Computed values

| Formula | System | Theory | Closest C(ads)–Rh(surf) contact [Å] | Closest O(ads)–Rh(surf) contact [Å] | Longest C–C bond in the adsorbed species [Å] | Maximum Rh-O bond length within the adsorbate [Å] | Maximum C-O bond length within the adsorbate [Å] |
|---|---|---|---|---|---|---|---|
| Rh(acac)3(ads) on Rh(111) | acac: acetylacetonate | rev-vdW-DF2 | 2.15 | 2.03 | 1.52 | 2.08 | 1.41 |